| crystal | symmetry | method | result |
|---|---|---|---|
| EuIrAgH<sub>6</sub> | No. 216 | DFT-r2SCAN | distance to the convex hull 0.0 meV atom⁻¹; cohesive energy E<sub>c</sub> 3.32 eV per atom; D<sub>calc</sub> 8.09 g cm⁻³; spin-orbit-corrected formation energy per atom -0.412 eV per atom |
| Ag3CuF7 | Cm | DFT-r2SCAN | formation energy from the elements -1.41 eV per atom |
| Sr<sub>3</sub>Lu<sub>4</sub>O<sub>9</sub> | No. 155 | r2SCAN shifted to the HSE06 gap | refractive index extrapolated to infinite wavelength 1.89; optical dielectric constant 3.59; index of refraction at 589 nm 1.93; long-wavelength Δn 0.019; birefringence at 589 nm 0.023; Abbe number 41 |
| RhPt<sub>4</sub>Cu<sub>5</sub> | No. 2 | DFT-r2SCAN | Rh 4d orbital occupancy per atom 8.3; DOS-weighted average of E − E<sub>F</sub> over occupied Rh 4d states -2.60 eV; Pt 5d orbital occupancy per atom 9.1; DOS-weighted average of E − E<sub>F</sub> over occupied Pt 5d states -3.35 eV; Cu 3d orbital occupancy per atom 9.7; DOS-weighted average of E − E<sub>F</sub> over occupied Cu 3d states -2.50 eV |